{"compound": "CsKAgInCl6", "space_group": "F-43m", "method": "r²SCAN+D3(BJ)", "electron effective mass [electron masses]": 0.30}
{"compound": "Hf₅NbC₆", "space_group": "C2/m, No. 12", "system": "(010) surface, d_slab = 14.7 Å", "method": "DFT (r2SCAN)", "density of states within about 0.2 eV of the Fermi level [states/eV per atom]": 0.255}
{"compound": "NaKCl₂", "space_group": "R-3m, No. 166", "system": "(11-20) surface, d_slab = 10.6 Å", "method": "HSE06@PBE", "theoretical smallest direct gap [eV]": 5.565}
{"compound": "Bi₂Sb₂SeSTe₄", "space_group": "Cm, No. 8", "method": "DFT (r2SCAN)", "volume [Å³ per atom]": 33}
{"compound": "AlN", "space_group": "Fm-3m, No. 225", "system": "(110) surface, d_slab = 5.7 Å", "method": "DFT (PBE)", "ionization energy [eV]": 4.5, "lab value": "AlN (P63mc): ionisation energy = 9.5 eV (air-exposed epitaxial film, unchanged after sputter and anneal, synchrotron ARUPS)"}
{"compound": "RuNbO₄", "space_group": "Cmmm, No. 65", "system": "fluorine at the oxygen position (F_O) (next to 2 Nb and 1 Ru), on 1 of 16 sublattice sites", "method": "PW91", "density of states within about 0.4 eV of the Fermi level [states/eV per atom]": 0.558}
{"compound": "spinel ZnGa₂O₄", "space_group": "Fd-3m, No. 227", "system": "neutral gallium on the zinc site (Ga_Zn), simulation box of 28 atoms", "method": "hybrid DFT (HSE06)", "remark": "doubtful", "net spin moment of the cell [μB]": 0.500, "largest spin moment on one atom [μB]": 0.099}
{"compound": "B27 TiSi", "system": "(010) surface, d_slab = 9.1 Å", "method": "DFT (PBE)", "work function [eV]": 3.9}
{"compound": "NbSSe", "system": "Br substituting for Se in a sheet, 14.3% Br", "method": "DFT (PBEsol)", "remark": "doubtful", "work function [eV]": 5.9}
{"compound": "Zn2SSe", "space_group": "R3m", "system": "(11-20) surface, 5.9 Å film", "method": "WC", "remark": "doubtful: it includes the strain energy of another functional's geometry", "surface energy [J/m²]": 0.5}
{"compound": "SrCaN", "space_group": "P2/m", "method": "DFT (r2SCAN)", "volume [Å³ per atom]": 27}
{"compound": "In₃Al₃AsSb₅", "space_group": "Pmm2, No. 25", "method": "DFT (r2SCAN)", "lattice constant a [Å]": 4.436, "lattice constant b [Å]": 4.451, "lattice constant c [Å]": 18.83}
{"compound": "HP3-SiS₂", "system": "neutral sulfur vacancy defect (Vac_S), 24-site supercell, μ_Si at the Si-rich limit", "method": "PET-OMat-S (machine-learned potential)", "formation energy [eV]": 1.3}
{"compound": "GaAlSb₂", "space_group": "R3m, No. 160", "system": "(11-20) surface, d_slab = 4.3 Å", "method": "DFT (LDA)", "electron affinity [eV]": 4.0}
{"compound": "InAl₂Sb₃", "space_group": "P1, No. 1", "system": "zinc at the aluminum position (Zn_Al) (site 4 of 4), on 1 of 8 sublattice sites", "method": "DFT (PBE)", "theoretical widest gap near the Fermi level [eV]": 0.470, "theoretical gap between filled and empty levels [eV]": 0.000}
{"compound": "LaIrNiAs₂", "space_group": "P4/nmm, No. 129", "method": "MACE-MPA-0 (machine-learned potential)", "volume [Å³ per atom]": 18}